Calculated properties

* ordered Hf0.5Zr0.5O2 [No. 7], interstitial hydrogen atom, polar orthorhombic phase, Hf and Zr in alternate (001) planes, charge -1, C1 symmetry, local vibrational mode: the highest of 3: HSE06 at r2SCAN's lattice ω_harm (96-site cell, 1 k-point) 1560 cm⁻¹
* Si, defect pair of a substitutional gallium atom and an interstitial carbon atom, charge -1, Cs symmetry, local vibrational mode: the 3rd highest of 3, mostly of atoms other than the defect's C: r2SCAN (remark: less sure, as it changed much in a smaller cell) harmonic wavenumber ν̃ 528 cm⁻¹
* low quartz (SiO2), defect pair of a substitutional boron impurity at the silicon site and a substitutional gallium impurity at the silicon site, charge -1, C1 symmetry, local vibrational mode: the only one, in a phonon gap: PBEsol at r2SCAN's lattice (remark: its lab check passed, but had no case like this; may lie within the host's longitudinal optical band) harmonic wavenumber ν̃ 874 cm⁻¹
* amorphous Al2O3 with a surface OH density of 7.2 nm⁻², band of the Al-O stretch of OH bonded to Al (mixed with the motion of the slab's own bonds; one mode per cell) at the reacting site before the step O-H* + SiMe3(NMe2) → O-SiMe3* + HNMe2, 1.1 nm² surface cell: r2SCAN+rVV10 (remark: such values missed their lab check in r2SCAN+rVV10; one small patch, and a learned potential made the glass) band position (harmonic approximation) 824 cm⁻¹, harmonic wavenumber with deuterium substituted for hydrogen 808 cm⁻¹
* clean AlAs(110), band of the As-H stretch of AsH bonded to three Al (one mode per cell) at the reacting site after the step AsH2C(CH3)3(g) → AsHC(CH3)3* + H* (at two bonded surface atoms (bare Al and bare As)), 1.4 nm² surface cell: PBEsol (remark: the product may have lower forms) band position (harmonic approximation) 2125 cm⁻¹
* β-Si3N4(0001) with 6.0 NH2/nm² and 6.0 NH/nm², band of the antisymmetric N-H stretch of weakly hydrogen-bonded NH2 bonded to Si (9 modes per cell), 1.5 nm² surface cell: PBEsol (remark: such values missed their lab check in r2SCAN+rVV10) ω_harm (intensity-weighted mean) 3509 cm⁻¹
* hydroxyl-terminated monoclinic HfO2(-111) with 2.3 terminal and 2.3 bridged OH per nm², band of the skeletal bend at Hf bonded to seven O (mixed with the symmetric Hf-O stretch of OH bonded to two Hf; skeletal bend at Hf bonded to two Cl and four O; 2 modes per cell) at the reacting site after the step O-HfCl3* + H2O → O-HfCl2(OH)* + HCl (earlier: HfCl4 binds at O-H and loses Cl as HCl), 1.3 nm² surface cell: rev-vdW-DF2 (remark: such values missed their lab check in r2SCAN+rVV10; the product may have lower forms; less sure, as it couples to atoms that were held) ω_harm (intensity-weighted mean) 497 cm⁻¹
* hydroxylated m-ZrO2(-111) (4.5 μ-OH per nm²), gain peak (mostly the symmetric C-H stretch of CH3 bonded to Si) in the infrared difference spectrum (after less before, reacting groups only, field normal to the surface, 20 cm-1 line width) of the step O-H* + SiMe3(NMe2) → O-SiMe3* + HNMe2, 1.3 nm² surface cell: r2SCAN+rVV10 (remark: such values missed their lab check in r2SCAN+rVV10; the product may have lower forms) band position (harmonic approximation) 3005 cm⁻¹